DFT results

At the MACE-MPA-0 (machine-learned potential) level, Ru2Sb3 (space group R-3c, #167) shows a formation energy of -0.10 eV per atom. According to DFT (r2SCAN), Sn4GeSi3 (space group Cm, #8) has a formation energy of 0.14 eV per atom. According to DFT (r2SCAN), FeGaAl (space group P42/mmc) (remark: not the ground state) has a formation energy of -0.17 eV per atom. At the MS-B86bl level, BaNdV2O5 (space group P4/mmm, #123) (remark: doubtful: it includes the strain energy of another functional's geometry) shows a formation energy of -2.52 eV per atom.